Task: estimate the optB88-vdW result for Au3V (space group Pm-3m, No. 221) (remark: without LO-TO splitting).
Answer: maximum zone-center phonon frequency (no LO-TO splitting) 161 1/cm